DFT results

one-shot HSE06 on r2SCAN+rVV10 orbitals and geometries gives an unsupported (111) nanosheet comprising 6 cationic layers of orthorhombic Pca21-Hf$_{0.5}$Zr$_{0.5}$O$_2$ (polarization along c, alternating Hf and Zr planes, 1×2 surface cell, 2 × (OH⁻ on +P, H⁺ on −P), 2 La on Hf sites and 1 O vacancy per 91 Å² cell, dopants in the surface cation layer on the +P side) (remark: not checked against measurements; includes a lasting rearrangement of the host) a reaction energy for La doping that consumes hexagonal La$_2$O$_3$ and yields monoclinic HfO$_2$ of -1.663 eV per La. r2SCAN on r2SCAN+rVV10 geometries gives an unsupported (010) nanosheet comprising 6 cationic layers of orthorhombic Pca21-ZrO$_2$ (c is the polar axis, 2×1 cell, bare, 1 La substituting Zr plus 1 interstitial H atom(s) per 54 Å² cell, in the outermost cation layer) (remark: not checked against measurements) an energy to dissolve hexagonal La$_2$O$_3$ along with H$_2$O in the host and precipitate monoclinic ZrO$_2$ of -2.045 eV per La and a vacuum-level offset of the doped film minus that of the undoped film (dopant-side face relative to the opposite face) of -1.68 eV. one-shot HSE06 on r2SCAN+rVV10 orbitals and geometries gives an unsupported (111) nanosheet comprising 6 cationic layers of orthorhombic Pca21-HfO$_2$ (polar axis c, 1 × (OH⁻ on +P face, H⁺ on −P face) per 45 Å² cell, 2 La on Hf sites and 1 O vacancy per cell, dopants in the outermost cation plane on the positive side) (remark: not checked against measurements) a reaction energy for La doping that consumes hexagonal La$_2$O$_3$ and yields monoclinic HfO$_2$ of -1.118 eV per La.